CoCp2 adsorbed on bare Cu2O(111), coverage 0.81 per nm², intact by r2SCAN+rVV10 (remark: partly dissociated, with a bond stretched by over 18%; a dense layer's value rather than a lone molecule's; the surface is metastable, as it has a lower form) → deformation energy of the surface 0.79 eV, deformation energy of the adsorbate 2.91 eV, interaction energy of the deformed adsorbate and surface -5.65 eV, nonlocal dispersion term of the adsorption energy -0.72 eV
WOCl4 adsorbed on bare monoclinic ZrO2(-111), coverage 0.75 per nm², intact by r2SCAN+rVV10 (remark: partly dissociated, with a bond stretched by over 18%) → deformation energy of the surface 1.73 eV, deformation energy of the adsorbate 2.51 eV, interaction energy of the deformed adsorbate and surface -7.37 eV, nonlocal dispersion term of the adsorption energy -0.58 eV, zero-point energy change on adsorption 0.02 eV, highest harmonic wavenumber of the adsorbate 1011 cm-1
W(NtBu)2(NMe2)2 adsorbed on amorphous Al2O3 with 7.2 F per nm², molecular adsorption, coverage 0.45 nm⁻² by r2SCAN+rVV10 (remark: one small patch, and a learned potential made the glass; the surface is metastable, as it has a lower form) → deformation energy of the surface 1.59 eV, deformation energy of the adsorbate 0.96 eV, interaction energy of the deformed adsorbate and surface -4.88 eV, nonlocal dispersion term of the adsorption energy -0.89 eV
ZrCp(NMe2)3 adsorbed on bare In0.5Ga0.5As(110), molecular adsorption, coverage 0.51 nm⁻² by r2SCAN+rVV10 (remark: the alloy is an ordered stand-in) → deformation energy of the surface 0.43 eV, deformation energy of the adsorbate 1.16 eV, interaction energy of the deformed adsorbate and surface -3.17 eV, nonlocal dispersion term of the adsorption energy -0.76 eV
GaMe3 adsorbed on GaN(10-10), with one F on each top Ga and one H on each top N, coverage 1.01 per nm², intact by r2SCAN+rVV10 (remark: at best metastable, as a reacted form is lower in r2SCAN+rVV10) → deformation energy of the surface 0.05 eV, deformation energy of the adsorbate 0.09 eV, interaction energy of the deformed adsorbate and surface -1.01 eV, nonlocal dispersion term of the adsorption energy -0.37 eV
SiH2(NEt2)2 adsorbed on bare wurtzite ZnO(10-10), molecular adsorption, coverage 0.54 nm⁻² by r2SCAN+rVV10 (remark: partly dissociated, with a bond stretched by over 18%) → deformation energy of the surface 1.43 eV, deformation energy of the adsorbate 4.48 eV, interaction energy of the deformed adsorbate and surface -8.96 eV, nonlocal dispersion term of the adsorption energy -0.87 eV
SiH3(NMe2) adsorbed on fluorinated hexagonal La2O3(0001), with 15.0 F per nm², molecular adsorption, coverage 0.83 nm⁻² by r2SCAN+rVV10 (remark: one of several forms of this termination; the surface is metastable, as it has a lower form) → deformation energy of the surface 0.10 eV, deformation energy of the adsorbate 0.11 eV, interaction energy of the deformed adsorbate and surface -1.22 eV, nonlocal dispersion term of the adsorption energy -0.33 eV
iPrOH adsorbed on bare Cu(100), coverage 0.99 per nm², intact by r2SCAN+rVV10 → deformation energy of the surface 0.04 eV, deformation energy of the adsorbate 0.05 eV, interaction energy of the deformed adsorbate and surface -0.89 eV, nonlocal dispersion term of the adsorption energy -0.32 eV